When the reaction SiHF* → SiF* + H* on Si-terminated C49-TiSi2(021) (axes a < c < b) is calculated with rev-vdW-DF2, the length of the breaking Si-H bond in the transition state is 2.19 Å, the magnitude of the imaginary frequency at the transition state in the rigid-slab approximation is 642 cm⁻¹, the q_Bader(ads) at the TS is -0.51 e and the ΔZPE‡ (forward) is -0.09 eV.
When WH2* + H* → WH* + H2* on W(110) is calculated with rev-vdW-DF2 (remark: this method puts whole depositions too far uphill), the reaction energy with each species adsorbed separately is 1.28 eV.
We ran scalar-relativistic r²SCAN on a two-atom system of uncharged Cr and Sr in free space (positive sign corresponds to δ+ on Sr, lowest electronic state obtained) and found that its dipole moment function μ(R) at R = 2 Å is 3.86 D, its dipole moment function μ(R) at R = 2.2 Å is 3.27 D, its dipole moment function μ(R) at R = 2.4 Å is 0.61 D, its dipole moment function μ(R) at R = 2.6 Å is 0.59 D and its dipole moment function μ(R) at R = 2.8 Å is 0.64 D.
We ran LAK on Ag2LiGe (Fm-3m, No. 225) (remark: not checked against measurements) and found that its product of bulk resistivity and electron mean free path, ρ₀λ, for constant mean free path is 11.6 ×10⁻¹⁶ Ω m².
We ran HSE06 on TaSnS2 (P6_3/mmc, No. 194) (r²SCAN geometry) and found that its G/A (ballistic) across (0001) is 0.101 ×10¹⁵ S/m², its G/A (ballistic) across (10-10) is 0.338 ×10¹⁵ S/m², its G/A (ballistic) across (11-20) is 0.320 ×10¹⁵ S/m² and its G/A (ballistic) across (10-11) is 0.338 ×10¹⁵ S/m².
We ran r²SCAN+rVV10 on the band of the O-H stretch of hydrogen-bonded OH bonded to two Hf (4 modes per cell) on aminated monoclinic HfO2(001), with 3.8 bridging NH2 and 3.8 bridging OH per nm² (cell area 1.1 nm²) (remark: such values missed their lab check in r2SCAN+rVV10) and found that its harmonic band position averaged over modes with intensities as weights is 3061 cm⁻¹ and its harmonic freq. (deuterated, H → D) is 2233 cm⁻¹.
When the reaction MoH2(cyclo[C(CHCH3)CHCHCHCH])(EtCp)* → MoH2(EtCp)* + cyclo[C(CHCH3)CHCHCHCH]* on Mo(110) is calculated with harmonic transition-state theory on RPBE//rev-vdW-DF2, the log10(k_f/s⁻¹) at 200 °C is 11.8, the log10(k_f/s⁻¹) at 300 °C is 12.0, the log10(k_f/s⁻¹) at 400 °C is 12.2 and the log10 of the backward rate constant in site⁻¹ s⁻¹ at 300 °C and unit coverages is 5.4.
When the reaction O-H* + MoO2Br2 → O-MoOBr2(OH)* on TiN(111) surface with a full O monolayer at bulk-continuation N sites, one in three O present as O-H (0.93 nm² supercell, gas pressure 10 Pa) is calculated with transition-state theory on optB88-vdW//r²SCAN+rVV10 (remark: r2SCAN+rVV10 missed its lab check on sticking probabilities), the log10(k_rev/s⁻¹) at 250 °C is 12.1.
We ran r²SCAN-D4//ωB97X-D3(BJ) on the gas-phase dissociative electron attachment e⁻ + SnMe2F → SnMe2⁻ + F (remark: not checked against measurements) and found that its 0 K thermochemical limit for the reaction is 3.34 eV.
When H_{i}-v_{O} in rhombohedral perovskite LAO (charge +1, C2 symmetry, local vibrational mode: the 2nd highest of 3) is calculated with r2SCAN (remark: the H fills the vacancy), the harmonic vibrational wavenumber is 1008 cm⁻¹ and the harmonic wavenumber for a supercell of 80 lattice sites with single-k-point sampling is 1008 cm⁻¹.
When the reaction Ge2H6(g) → GeH3* + GeH3* (dissociative adsorption; GeH3 goes to the Si rest atom and GeH3 to the Si adatom) at an adatom and the nearest rest atom (bare Si and bare Si) on clean Si(111)-2×2 adatom surface (1.54 nm² surface cell) is calculated with transition-state theory on rev-vdW-DF2//r²SCAN+rVV10 (remark: r2SCAN+rVV10 missed its lab check on barriers), the log rate (base 10, s⁻¹ per free site) with the gas at 1 Torr as the initial state, at 400 °C is 0.4, the log rate (base 10, s⁻¹ per free site) with the gas at 1 Torr as the initial state, at 600 °C is 0.8, the log rate (base 10, s⁻¹ per free site) with the gas at 1 Torr as the initial state, at 800 °C is 1.1, the log rate (base 10, s⁻¹ per free site) with the gas at 1 Torr as the initial state, at 1000 °C is 1.3, the log10 k (s⁻¹) for barrier crossing from the adsorbed state, 400 °C is 8.1 and the log10 k (s⁻¹) for barrier crossing from the adsorbed state, 600 °C is 9.0.
When the nearest metal to an H on metal at an O vacancy holding one H (charge -1; with two electrons trapped on metals) in amorphous In-Ga-Zn oxide (In:Ga:Zn = 2:1:1) is calculated with HSE06 ΔSCF on r²SCAN geometries (remark: not checked against measurements; a learned potential made the glass; without the cell's charged background, about 0.2 eV higher per unit of positive charge; most sites may ionize in a larger cell; some sites include a lasting rearrangement of the glass; most sites are probably less stable than at charge +1), the In 3d ⟨ΔE_b⟩ over 4 In sites (zero at the mean In binding energy of the film without defects) is -0.06 eV, the lowest shift in In 3d core-electron binding energy (ΔCEBE) among 4 indium sites, measured from the indium mean in the defect-free film is -0.35 eV, the In 3d chemical shift with respect to the average In 3d binding energy in the defect-free film, highest of 4 sites where that atom is indium is 0.16 eV, the Zn 2p ⟨ΔE_b⟩ over 6 Zn sites (zero at the mean Zn binding energy of the film without defects) is 0.17 eV, the lowest shift in Zn 2p core-electron binding energy (ΔCEBE) among 6 zinc sites, measured from the zinc mean in the defect-free film is -0.13 eV and the Zn 2p chemical shift with respect to the average Zn 2p binding energy in the defect-free film, highest of 6 sites where that atom is zinc is 0.29 eV.
When randomly distributed substitutional Os on Al sites in Al3Os2 (I4/mmm, No. 139) (10% Al-site defects, equivalent to 6.0 in every 100 lattice sites, spins initialized ferromagnetically) is calculated with PBEsol, the electronic density of states at the Fermi energy, N(E_F) is 0.44 states/(eV atom).
We ran transition-state theory on optB88-vdW//r²SCAN+rVV10 on the reaction MoO2Cl* + H2 → (MoO2Cl·H2)* (with its H-H bond parted) on amorphous MoO3 with 4.1 OH per nm² (a model of molybdenum's native oxide), carrying the product of O-H* + MoO2Cl2 → O-MoO2Cl* + HCl (1.46 nm² cell, gas at 10 Pa) (remark: not checked against measurements; a structure isn't fully relaxed; one patch of a glass that a learned potential made; the path was followed in a higher electronic state; the precursor's own reaction is doubtful; with estimated vibrations) and found that its log10[k(250 °C)/s⁻¹] for the adsorbed precursor state reacting is -6.9.
We ran r²SCAN-D4//ωB97X-D3(BJ) on gaseous MoCl2(OEt)⁻ (quintet, anion of: dichloro(ethoxo)molybdenum) and found that its triplet–quintet electronic energy gap, E(triplet) − E(quintet) is 0.55 eV.
We ran HSE06 on Na on Mo's site in 2H-MoSe2 (P63/mmc) (remark: this charge state isn't settled) and found that its nearest-neighbor Na-Se distance (charge state -5) is 2.65 Å and its Na dopant offset from the lattice site at q = -5 is 0.02 Å.
We ran ωB97M-V//ωB97X-D3(BJ) on gaseous Ru(NMe2)3 (name: tris(dimethylamido)ruthenium) and found that its proportion of Ru 4d character in the extra electron's orbital in the optimised anion structure is 66 %, its proportion of Ru 5s character in the extra electron's orbital in the optimised anion structure is 25 % and its root-mean-square radius of the excess electron's orbital at the optimized anion geometry is 1.7 Å.
We ran ωB97M-V//ωB97X-D3(BJ) on gaseous Rh(EtCp)⁻ (anion of: (ethylcyclopentadienyl)rhodium) and found that its 2S+1 (ground state) is 4.
When wurtzite Al0.75Sc0.25N alloyed with Y at 8.33% of the cation sites ((0001) thin film, +3% epitaxial strain, one Al32Sc12Y4N48 SQS supercell, lowest unconstrained path found for ferroelectric switching of 48 f.u.) is calculated with r²SCAN+rVV10 (remark: not checked against measurements), the ferroelectric switching energy barrier is 45.4 meV per formula unit.
We ran r²SCAN with HSE06 band edges on the Ta_{i} defect in zinc-blende boron phosphide (F-43m, No. 216) (remark: a lower state may be missing; a charge may not be stable) and found that its most positive stable charge state is 2 e.
When Co occupying Al sites at the coincidence-lattice interface of RuAl(110) against Ti-terminated TiN(111) (solute coverage 1 atom per 1.64 nm², 13:21 coincidence cell, 11.3° rotation, TiN strained 1.7% and -1.2%) is calculated with r2SCAN (remark: this method missed its lab check; an idealized interface, with no sites tried inside the TiN; the conductor would break within itself first), the Rice-Wang change in cleavage work per impurity atom (negative when embrittling), impurity left on the RuAl side of the cleaved interface is 0.23 eV and the shift in the work of separation per unit interface area due to segregation, for cleavage leaving the solute on RuAl is 0.02 J/m2.
When an ordered monolayer of the alcohol C4H10O (R-OH → RO* + ½ H2, R = butyl) on adsorbate-free Co(0001) surface (packing density 4.76 molecules/nm², 1 per supercell) is calculated with BEEF-vdW on rev-vdW-DF2 geometries (remark: not checked against measurements), the monolayer formation energy per molecule from the uncoated substrate and the vapor (negative values favorable) is -0.57 eV and the substrate work function before coating is 5.14 eV.
We ran r²SCAN+rVV10 on 2,4-pentanedione (enol form) adsorbed on the bare (100) surface of MgO (intact molecule, surface coverage 0.71 nm^-2) (remark: at best metastable, as a reacted form is lower in r2SCAN+rVV10) and found that its E_def,surf is 0.09 eV, its adsorbate deformation energy is 0.03 eV, its interaction energy between the deformed adsorbate and the deformed surface is -1.08 eV and its nonlocal dispersion component of E_ads is -0.37 eV.
We ran transition-state theory on ωB97M-V//PBE0-D3(BJ) with Lindemann falloff on the gas-phase reaction SiH2I2 → SiHI + HI (remark: this method missed its lab check on main-group rates; the saddle lies below the separated products) and found that its log10 of the rate constant in s⁻¹ at 300 °C in 100 Pa of N2 is -8.7.
We ran scalar-relativistic Hartree-Fock on a two-atom system of uncharged Li and Al in free space (lowest state identified, atoms colliding head-on, vs. initial relative kinetic energy) (remark: not checked against measurements) and found that its apsis of the collision at 1 eV is 1.922 Å, its apsis of the collision at 3 eV is 1.585 Å, its apsis of the collision at 10 eV is 1.162 Å, its apsis of the collision at 30 eV is 0.837 Å, its apsis of the collision at 100 eV is 0.579 Å and its apsis of the collision at 300 eV is 0.3758 Å.
We ran r2SCAN on Si segregated to the coincidence interface between Mo(110) and N-terminated wurtzite AlN(000-1) (solute coverage 1 atom per 0.84 nm², 6:5 coincidence cell, 19.5° rotation, AlN strained 1.4% and -0.6%) (remark: this method missed its lab check; an idealized interface, with no sites tried inside the AlN) and found that its free-surface minus interface segregation energy per solute atom (Rice-Wang, negative = embrittling), with the solute on the Mo fracture surface is -0.71 eV and its change in work of separation per unit area (solute on the Mo fracture surface) is -0.14 J/m2.
When electron-impact cracking of SiFI gas to SiF⁺ + I + 2e⁻ is calculated with r²SCAN-D4//ωB97X-D3(BJ) (remark: not checked against measurements), the 0 K thermochemical limit for the reaction is 10.70 eV.
We ran optB88-vdW//r²SCAN+rVV10 on the reaction [C4H9O3P]H* + HfCp(NMe2)3 → [C4H9O3P]Hf(C5H5)(NMe2)2* + HNMe2 (HfCp(NMe2)3 = (cyclopentadienyl)tris(dimethylamido)hafnium) at a full inhibitor layer of butylphosphonic acid (bound by BuPO3H2 + OH* → PC4H10O3* + H2O; 3.4 per nm²) on amorphous SiO2 with 4.1 OH per nm² (1.45 nm² cell) (remark: not checked against measurements; one patch of a glass that a learned potential made; the slab has a lower form; the top may be a constrained point on the way into the layer) and found that its ΔE‡ relative to the separated reactants is -0.76 eV.
When an In atom (bonded to 6 O; to 5 O without the defect; 3.50 Å from the defect) at an O vacancy holding two H (charge +2; as one H on metal and a hydroxyl; the missing O was bonded to 2 Ga and 1 Zn; nearest metals Ga at 1.8 Å, Zn at 1.9 Å, Ga at 2.4 Å, In at 2.8 Å and Zn at 3.6 Å) in InGaZnO4 (amorphous, quench rate = 270 K/ps) is calculated with HSE06 on r²SCAN geometries (remark: such values missed their lab check, which had only other elements; a learned potential made the glass; includes a lasting rearrangement of the glass), the ¹¹⁵In nuclear quadrupole coupling constant (C_Q) is -293 MHz.
We ran DD-RSH-CAM on the Ta_{Si} defect in 4H-silicon carbide (Wyckoff 2a site, 4-fold coordinated by C, mean neighbour distance 1.88 Å) (remark: spin-orbit coupling matters here, and is left out; less sure for a partly filled d or f shell; a lower state may be missing) and found that its charge-state transition level (0/1+) referenced to the VBM is 2.62 eV, its donor ionization energy (0/1+) is 0.71 eV, its acceptor ionization energy (1-/0) is 3.21 eV and its charge-state transition level (1-/0) under the CBM is 0.13 eV.
When the reaction 3 Ir(acac)(CO)2(g) + SiHCl3(g) + H2(g) → Ir3Si(s) + 3 CH3C(O)CHCCH2(g) + 3/2 CO2(g) + 9/2 CO(g) + 3 HCl(g) + 3/2 H2O(g) (acac: acetylacetonate) is calculated with CCSD(T) with measured sublimation enthalpies and rev-vdW-DF2's formation energy of the solid, the reaction enthalpy ΔH at T = 298 K is 7.52 eV.
When the reaction RhH(PF3)4(g) + Al(N(CH3)2)3(g) → RhAl(s) + 4 PF3(g) + 3 CH3NCH2(g) + 2 H2(g) is calculated with optB88-vdW//rev-vdW-DF2 (remark: this method missed its lab check, putting depositions too far uphill), the reaction energy (electronic) is 4.21 eV, the free energy change of the reaction at 200 °C, 1 bar of each gas is -1.62 eV, the free energy change of the reaction at 300 °C, 1 bar of each gas is -2.67 eV and the free energy change of the reaction at 400 °C, 1 bar of each gas is -3.71 eV.